A (100) film of Zr2AlSi2 (about 8 Å thick (on the ordered crystal's own axes), with In for the outermost Al) was studied in PBEsol, where its work function equals 4.25 eV. Within PBEsol, the (10-10) surface of trigonal LaScNi2Sn2 [P-3m1, #164] (film thickness 3.8 Å) is found to have a work function of 4.40 eV. Sb substituting for Se in a sheet of CdPSe2S (1 in 12) was studied in N12 (remark: doubtful), where its work function equals 5.14 eV. Within rMS-RPBEl, the (110) surface of cubic MoMnFeAl [F-43m, #216] (film thickness 6.1 Å) (remark: doubtful) is found to have a work function of 4.62 eV. The (110) surface of tetragonal Zr2TaRh [P4/mmm, #123] (film thickness 9.3 Å) was studied in r2SCAN+rVV10, where its work function equals 4.12 eV. The (101) surface of tetragonal Zr5NiZn4 [P4/mmm, #123] (film thickness 9.6 Å) was studied in r²SCAN, where its work function equals 3.89 eV. Within mBEEF, the (100) surface of tetragonal PtPd3 [I4/mmm, #139] (film thickness 3.9 Å) is found to have a work function of 5.14 eV. The (001) surface of tetragonal Hf5C4N [I4/m, #87] (film thickness 6.9 Å) was studied in HSE06 (remark: doubtful), where its work function equals 3.33 eV. Within HSE06, a (110) slab of Ta4WRu (thickness ≈ 9 Å, Os substituted for the outermost Ru) is found to have a work function of 4.73 eV. Within r2SCAN+SOC, the (110) surface of tetragonal LaSc2In3 [P4/mmm, #123] (film thickness 10.2 Å) is found to have a work function of 3.45 eV. Within LDA, the (110) surface of tetragonal Ta3Ru2Al [P4/mmm, #123] (film thickness 4.2 Å) is found to have a work function of 4.51 eV. The (0001) surface of rhombohedral NdOF (film thickness 19.5 Å) was studied in r²SCAN (remark: doubtful: the run may have ended in a false, metastable or unconverged electronic or spin state), where its work function equals 4.42 eV. Within rVV10, a 2D sheet of monoclinic WMo2ReSe8 [Pm, #6] (N = 3 layers) is found to have a work function of 4.01 eV. The (0001) surface of C40 TiSi2 [P6222] (4.4 Å film) was studied in HSE06, where its work function equals 3.88 eV. Measurements on TiSi2 (Fddd) find a work function of 4 eV (approximate mid-value of reported values). Within r²SCAN, a (100) film of Zr2Co2Sn (about 11 Å thick (on the ordered crystal's own axes), with Fe for the outermost Co) (remark: doubtful) is found to have a work function of 3.55 eV. The (11-20) surface of trigonal ZrNb2MoN4 [P3m1, #156] (film thickness 7.5 Å) was studied in PBEsol, where its work function equals 3.91 eV.